Calculations on Cu2Co3MnO8 (P4332) with HSE yield a sizes of the largest moments within atomic spheres (Mn) of 2.92 μB and a sizes of the largest moments within atomic spheres (Cu) of 0.51 μB. Calculations on ZnWF6 (R-3) with HSE yield a sizes of the largest moments within atomic spheres (W) of 0.96 μB. Calculations on brownmillerite Co2La2O5 with HSE yield a sizes of the largest moments within atomic spheres (Co) of 2.54 μB. With HSE, we obtain for NiGa(BO3)2 (P-1) a sizes of the largest moments within atomic spheres (Ni) of 0.94 μB. Calculations on the strontium cadmium manganese fluoride SrCdMn2F8 (Cmmm) with HSE yield a sizes of the largest moments within atomic spheres (Mn) of 4.25 μB. With HSE, we obtain for the zirconium silicide ZrSi64 (P-43m) a sizes of the largest moments within atomic spheres (Zr) of 0.54 μB. With HSE, we obtain for the sodium mercury iridium oxide Na3Hg2IrO6 (C2/m) a sizes of the largest moments within atomic spheres (Ir) of 0.93 μB and a sizes of the largest moments within atomic spheres (O) of 0.10 μB. With HSE, we obtain for the lithium iron molybdenum oxide Li2Fe2Mo3O12 (Pbcn) a sizes of the largest moments within atomic spheres (Fe) of 3.43 μB.